With DFT (PBEsol), we obtain for Pd<sub>2</sub>AuSn (P4/mmm, no. 123) a bulk modulus of 166 GPa.
With DFT-LDA, we obtain for C15 NbCr<sub>2</sub> a theoretical band gap of 0.0 eV.
With PET-OMat-S (machine-learned potential), we obtain for Hf<sub>4</sub>CuNi<sub>3</sub>Ge<sub>8</sub> (I-42m, no. 121) (remark: without LO-TO splitting) a highest zone-center phonon frequency of 257 cm⁻¹.
With r2SCAN meta-GGA, we obtain for Ba2Mo3O8 (C2/m) a mean distance from the Mo site to its 6 nearest neighbours of 2.057 Å.